cubic diamond (carbon), carbon-hydrogen pair (C$_{i}$–H$_{i}$), charge -1, atom: C with 1 H at 1.01 Å and 3 C at 1.31 to 1.44 Å, part of the defect / r²SCAN ΔSCF (remark: such values missed their lab check) / C 1s BE shift due to initial-state effects, relative to the perfect lattice: -4.16 eV / final-state contribution to the C 1s core-level shift relative to the perfect crystal: 0.30 eV
titanium disilicide (space group Cmcm), H$_{i}$ diffusion, rate-limiting transition state for 3D diffusion, H adjacent to 2 Si / r2SCAN / Bader charge on H: -0.79 e / volume of the H atom's Bader basin: 5.2 Å^3
Si dangling bond (backed by three C) with added OH near the interface of SiO2 on the polar faces of 4H-SiC, 0.8 Å inside 4H-SiC from interface 1, SiO$_2$/4H-SiC on the (0001) Si face / r2SCAN (remark: one site in one model; shallow levels aren't counted; a lower structure may be missing) / charge state stable throughout the bandgap of 4H-SiC: 0.00 e
the reaction CH2C(CH)CH* → CHC(CH)CH* + H* on Si-terminated hexagonal MoSi2(10-11) / r²SCAN+rVV10//rev-vdW-DF2 (remark: not checked against measurements) / reaction energy for separately adsorbed reactants and products: 0.04 eV
bare TiN(100), surface N atom (bonded to 5 Ti, and to C of the adsorbate; 0.4 Å above the adsorbate-free surface's top heavy atom) beside intact adsorbed tBuCOOH, coverage 0.86 per nm² / r²SCAN+rVV10 (remark: at best metastable, as a reacted form is lower) / N-Ti bond length (min): 2.19 Å / N-Ti bond length (max): 2.63 Å / nitrogen–carbon bond distance to the adsorbate: 1.48 Å
gaseous C2F5COF, name: pentafluoropropionyl fluoride / PBE0-D3(BJ)//ωB97X-D3(BJ) / vertical ionisation energy (VIE): 12.42 eV / adiabatic ionization energy: 11.83 eV
Ru(0001) (clean surface), reaction Ru(tmm)(CO)3 → Ru(tmm)(CO)2* + CO* (Ru(tmm)(CO)3 = tricarbonyl(trimethylenemethane)ruthenium) at a full inhibitor layer of iodoethane (bound by EtI → C2H4* + I* + ½ H2; 2.5 per nm²), in-plane cell area 1.57 nm² / rev-vdW-DF2//r²SCAN+rVV10 (remark: not checked against measurements; from a constrained structure, not a true saddle; the inhibitors move aside, over an unknown barrier; the top may be a constrained point on the way into the layer) / transition-state energy relative to the separated reactants: 0.73 eV / ΔE‡ shift of the TS level by the inhibitor (inhibited − uninhibited, best site on each): 4.07 eV
gas-phase reaction Si(nPr)(OMe)3 + HF → Si(nPr)F(OMe)2 + MeOH / CCSD(T)//PBE0-D3(BJ) (remark: not checked against measurements; the barrier from the reactants' complex may be much higher) / one-step activation enthalpy at 298 K relative to the separated reactants: 55.5 kJ mol⁻¹
Al$_2$Ti (space group Cmmm), aluminum-on-titanium antisite (Al$_{Ti}$), with lattice parameters ordered a < b / r²SCAN + dilute-defect thermodynamics with r²SCAN vibrations (remark: not checked against measurements; uses lower magnetic states in which it wasn't relaxed) / log10 of the equilibrium defect concentration per lattice site at 400 °C in the stoichiometric crystal: -8.5 / base-10 logarithm of the equilibrium number of defects per lattice site at 400 °C in off-stoichiometric material with 0.2 at.% excess aluminum: -2.7 / base-10 logarithm of the equilibrium number of defects per lattice site at 400 °C in off-stoichiometric material with 0.2 at.% excess titanium: -14.3
InGaZnO4 (space group P2/m), Al on Zn's site next to a vacancy of Zn, Ga and Zn ordered in rows, charge 0, spin 1/2, about C1 symmetry, nucleus: In with 6 O at 2.10 to 2.28 Å, 4.62 Å from the atom with the most spin / HSE06 (remark: this charge is never the stable one; the isotropic part lacks core polarization) / A(¹¹⁵In) principal value (smallest in magnitude): -14.2 MHz / intermediate-magnitude principal value of the ¹¹⁵In hyperfine tensor: -15.4 MHz / ¹¹⁵In HFC tensor principal value of greatest magnitude: -15.5 MHz
amorphous In-Zn-O with In:Zn = 1:3, Zn atom (with a share of the trapped electrons; neighbours O at 1.96, 2.00 and 2.15 Å; nearest metal Zn at 2.60 Å; 1.76 Å from the defect) at an O vacancy holding one H (charge -1; as H on metal; the missing O was bonded to 1 In and 3 Zn; nearest metals Zn at 1.5 Å, Zn at 1.8 Å, In at 2.0 Å, Zn at 2.5 Å and Zn at 3.1 Å) / r2SCAN (remark: such values missed their lab check; a learned potential made the glass; it may ionize in a larger cell; metals trap two of the electrons, and in HSE06 such forms are almost never as stable as charge +1) / ⁶⁷Zn C_Q: 15.9 MHz / quadrupolar asymmetry parameter η$_Q$: 0.59
a-HfO$_2$ (6.7 OH/nm²), reaction HfCl4 → HfCl3* + Cl* at a full inhibitor layer of (dimethylamino)trimethylsilane (bound by SiMe3(NMe2) + H* → SiC3H9* + C2H7N; 2.5 per nm²), in-plane cell area 1.19 nm² / rev-vdW-DF2//r²SCAN+rVV10 (remark: not checked against measurements; one patch of a glass that a learned potential made) / ΔE$_{rxn}$ (separated reactants → adsorbed products): -0.86 eV
gas-phase reaction Hf(MeCp)2Me(OMe) → Hf(MeCp)2HMe + HCHO / CCSD(T)//PBE0-D3(BJ) (remark: not checked against measurements) / one-step enthalpy of the transition state relative to the reactants at 298 K: 245.4 kJ mol⁻¹
SiCl$_2$Br → SiCl$_2$ + Br (gas phase) / r²SCAN-D4//ωB97X-D3(BJ) (remark: not checked against measurements) / bond dissociation energy at 0 K: 2.48 eV
amorphous Si$_3$N$_4$ surface with 4.3 NH$_2$ nm⁻² and 4.3 NH nm⁻², reaction [C2H3O2]* + MoO2(acac)2 → acac* + [C2H3O2]MoO2(acac) (MoO2(acac)2 = bis(acetylacetonato)dioxomolybdenum) at a full inhibitor layer of acetic acid (bound by AcOH + NH2* → C2H3O2* + NH3; 4.3 per nm²), less one molecule per cell,, at a gas pressure of 10 Pa, in a 1.16 nm² simulation cell / transition-state theory on rev-vdW-DF2//r²SCAN+rVV10 (remark: not checked against measurements; a higher saddle may lie on the way; a structure isn't fully relaxed; crowded by its periodic images; from a constrained structure, not a true saddle; its edge-sharing tetrahedra may be unusually reactive; one patch of a glass that a learned potential made; the slab has a lower form; with estimated vibrations) / log10 of the rate constant from the adsorbed state in s⁻¹ at 250 °C: -21.0
Si(111), H-capped at every top Si atom, with Cl in place of 0.9 H per nm², reaction H(surface) + 1/2 Cl2(g) → Cl(surface) + 1/2 H2(g), 1.15 nm² slab cell / rev-vdW-DF2//r²SCAN+rVV10 (remark: r2SCAN+rVV10 missed its lab check on metals) / integral reaction energy at this coverage, averaged from zero coverage: -1.75 eV